DFT results

According to DFT (LDA), Ge3La3Sc (space group P-6m2, #187) (at 4.5 GPa) has a relative volume variation of -6.427 %.
According to DFT-r2SCAN, GaAl4P4As (space group R3m) (at 6 GPa) has a relative volume variation of -5.916 %.
According to DFT-r2SCAN, CNbSY (space group R3m, #160) (at 6 GPa) has a relative volume variation of -3.604 %.
According to DFT-PBEsol, CN2Sr6Te (space group P4/mmm, #123) (at 2 GPa) has a relative volume variation of -3.772 %.